Computed values

formula & symmetry & functional & result \\
\hline
tetragonal Sr$_2$Ni$_3$CuSn$_4$ & P$\bar{4}$m2, tetragonal & DFT (r2SCAN) & calculated band gap with SOC 0.00 eV \\
monoclinic La$_2$RhPdZn & P2$_1$/m, monoclinic & DFT (r2SCAN) & ρ × λ (worst axis) 29.8 ×10⁻¹⁶ Ω m² \\
tetragonal Sc$_5$ZrPd$_4$ & P4/mmm, tetragonal & DFT (r2SCAN) & wavelength of the dip in R(λ) 400 nm; dip reflectivity R$_{dip}$ 27 % \\
monoclinic TlSc(SO$_4$)$_2$ & C2/m, monoclinic & DFT (r2SCAN) & E(VB) − E(VB−1) 0.03 eV \\